First-principles data

CdMg₂O₃ (space group Cmc2₁)
functional: fully quasi-harmonic phonons in HSE06 (with r²SCAN's k-mesh correction)
directionally averaged coefficient of linear thermal expansion at room temperature from HSE06 within the full quasiharmonic approximation: 5.0 10⁻⁶/K